DFT results

- p(2×2)-O/Pt(111) (0.25 ML, fcc hollow), C atom (in C9H15Pt; bonded to 3 C and Pt) of the adsorbed product of the step Pt(MeCp)Me3 → C9H15Pt* + H* (Pt(MeCp)Me3 dissociates at a C-H bond of the ring's methyl), adsorbed at a surface density of 0.94 × 10¹⁴ per cm²: RPBE ΔSCF on r2SCAN+rVV10 geometries (remark: its lab check passed, but had no case like this; the program warned about the relaxation's electronic state; the product may have lower forms) C 1s core-level binding energy (CLBE, Fermi-level reference, aligned to one measured peak) 284.44 eV
- amorphous indium gallium zinc oxide with an atomic ratio of In:Ga:Zn = 5:1:3, Zn atom (neighbours O at 1.90, 1.97 and 1.99 Å; H at 1.66 Å; nearest metal Zn at 2.63 Å; 1.66 Å from the defect) at an O vacancy holding one H (charge +1; as H on metal; the missing O was bonded to 2 In and 2 Zn; nearest metals Zn at 1.8 Å, In at 2.2 Å, In at 2.2 Å, Zn at 2.9 Å and Zn at 3.5 Å): r2SCAN ΔSCF (remark: not checked against measurements; a learned potential made the glass; without the cell's charged background, about 0.2 eV higher per unit of positive charge) Zn 2p XPS binding energy shift vs. the mean over Zn atoms in the defect-free film 0.41 eV
- Ga2O3 in the amorphous state, Ga atom (bonded to 5 O; 3.56 Å from the defect) at an O vacancy (charge +2; the missing O was bonded to 3 Ga; nearest metals Ga at 1.7 Å, Ga at 2.1 Å, Ga at 2.8 Å, Ga at 3.1 Å and Ga at 3.6 Å): DFT (r2SCAN) (remark: such values missed their lab check; a learned potential made the glass; includes a lasting rearrangement of the glass) ⁷¹Ga QCC (C_Q) -21.3 MHz, asymmetry parameter of the nuclear quadrupole interaction 0.65
- atomic N adsorbed on diamond(111), with one H on each top C atom, adsorbate surface density 1.14 × 10¹⁸ m⁻²: r2SCAN+rVV10 (remark: at best metastable, as a reacted form is lower in r2SCAN+rVV10) adsorption-induced deformation energy of the surface 0.00 eV, interaction energy of the deformed adsorbate and surface -0.10 eV, adsorption energy contribution from nonlocal vdW correlation -0.06 eV, ΔZPE_ads 0.01 eV
- clean monoclinic HfO2(001) slab, O atom (bonded to C, and to Hf of the surface) of intact adsorbed CoCp(CO)2, adsorbed at a surface density of 0.95 × 10¹⁴ per cm²: r2SCAN ΔSCF on r2SCAN+rVV10 geometries (remark: its lab check passed, but had no case like this; the surface is metastable, as it has a lower form; a bond of the surface opens; less sure, as electrons probably drifted into a level that the hole pulls down) O 1s core ionization energy (relative to the vacuum level of the surface with no adsorbate, calibrated using one experimental peak) 537.11 eV, O 1s core-level shift with respect to the substrate line 1.06 eV, O 1s core-level shift from the substrate line (final-state part only) 0.48 eV
- GaSb (F-43m, no. 216), under [111] uniaxial compressive stress: DFT (r2SCAN) (remark: past the first instability in r2SCAN) min. phonon freq. (16% compressive strain, small-supercell q-points, excl. Γ acoustic modes, imaginary if < 0) -0.41 THz, min. phonon freq. (18% compressive strain, small-supercell q-points, excl. Γ acoustic modes, imaginary if < 0) -0.71 THz
- a-InGaO (In:Ga = 1:2), Ga atom (bonded to 4 O at 1.78 to 1.93 Å), pristine structure from quench run 6: HSE06 on r2SCAN geometries (remark: such values missed their lab check; a learned potential made the glass) ⁷¹Ga QCC (C_Q) 19.0 MHz
- reaction AlH(CH3)2* → AlH(CH3)* + CH3* on Al-terminated RuAl(100) precovered with 1.9 chd per nm², 1.61 nm² cell, chd: 1,3-cyclohexadiene: r2SCAN+rVV10//rev-vdW-DF2 (remark: this method puts whole depositions too far uphill) reaction energy E_rxn, non-interacting separate adsorbates 0.67 eV
- a free-standing (-111) film of 6 cation layers cut from monoclinic (P21/c) HfO2, bare, doped with 2 Dy for Hf and 1 O vacancy per 44 Å² cell, dopants in the outermost cation layer: r2SCAN+rVV10 (remark: not checked against measurements) average bond-vector change from doping in cation layer 1, counting from the doped side 0.45 Å, average bond-vector change from doping in cation layer 2, counting from the doped side 0.08 Å, average bond-vector change from doping in cation layer 3, counting from the doped side 0.02 Å, average bond-vector change from doping in cation layer 4, counting from the doped side 0.01 Å, average bond-vector change from doping in cation layer 5, counting from the doped side 0.01 Å, average bond-vector change from doping in cation layer 6, counting from the doped side 0.01 Å
- β-Si3N4(10-10) with 4.5 NH2 and 4.5 NH per nm², In atom (bonded to 3 C, and to N of the surface) of intact adsorbed InMe3, coverage 0.76 per nm²: PBEsol ΔSCF on r2SCAN+rVV10 geometries (remark: not checked against measurements) In 3d5/2 binding energy shift relative to In bonded to 3 C in gas-phase trimethylindium -2.51 eV
- HfO2/SiO2 gate stack on Si(110), O vacancy (charge +2; 0.9 Å into the amorphous HfO2 from the SiO2/HfO2 interface nearest the channel's upper face; nearest its centre are Hf at 2.1 Å, O at 2.1 Å and O at 2.1 Å) in a stack: PBEsol on HSE06 geometries (remark: atoms' shifts narrowly missed their lab check; one small model of the interface; includes a wider rearrangement of the stack) defect-induced initial-state Hf 4f core-level shift for one atom 2.1 Å from the defect center 0.97 eV, defect-induced ΔEB(O 1s) (initial state, one atom 2.1 Å from the defect center, lower of 2 distinct values there) 0.09 eV, defect-induced O 1s BE shift without final-state effects (one atom 2.1 Å from the defect center, higher signed value of the 2 site types there) 0.67 eV, defect-induced initial-state O 1s core-level shift for one atom 2.3 Å from the defect center 1.45 eV, defect-induced initial-state Hf 4f core-level shift for one atom 2.3 Å from the defect center -0.15 eV, defect-induced initial-state O 1s core-level shift for one atom 2.5 Å from the defect center 0.48 eV
- Ni2Al3 (P-3m1, no. 164), interstitial P diffusion, ground state P_Al with the Al atom pushed out, slow axis [001]: PBEsol + harmonic transition-state theory on rescaled r2SCAN geometries and vibrations (remark: not checked against measurements; one saddle of the network is mostly a move of host atoms, with an assumed prefactor; most of the impurity would be trapped at vacancies, so a measured diffusivity would be lower) log₁₀[D(100 °C)/(m² s⁻¹)] -41.3, log₁₀[D(400 °C)/(m² s⁻¹)] -25.2, log₁₀[D(800 °C)/(m² s⁻¹)] -17.9, apparent activation energy of the diffusion coefficient at 400 °C 2.66 eV, common logarithm of the diffusion frequency factor D₀ in m²/s at 400 °C -5.3